PBEsol ΔSCF on r2SCAN+rVV10 geometries run on clean monoclinic HfO2(001) slab, O atom (bonded to O, and to O of the surface) of intact adsorbed O3, θ = 0.95 nm⁻² (remark: its lab check passed, but had no case like this; the surface is metastable, as it has a lower form; at best metastable, as a reacted form is lower; a bond of the surface opens; less sure, as electrons probably drifted into a level that the hole pulls down) finished: core-level O 1s binding energy (from the vacuum level of the adsorbate-free surface, calibrated to one measured line) = 540.82 eV, core-level O 1s binding-energy shift (relative to the substrate's own line) = 4.64 eV
PBEsol ΔSCF on r2SCAN+rVV10 geometries run on α-cristobalite SiO2(101) with 4.9 single silanols per nm², O atom (in C4H13MoN2O; bonded to H and Mo; accepting 2 H bonds from O) of the adsorbed product of the step O-Mo(NMe2)3* + H2O → O-Mo(NMe2)2(OH)* + HNMe2 (earlier: Mo(NMe2)4 binds at O-H and loses NMe2 as HNMe2), coverage 0.61 per nm² (remark: its lab check passed, but had no case like this; not fully relaxed in its magnetic state; the product may have lower forms) finished: core-level O 1s binding energy (from the vacuum level of the adsorbate-free surface, calibrated to one measured line) = 537.59 eV, core-level O 1s binding-energy shift (relative to the substrate's own line) = -0.35 eV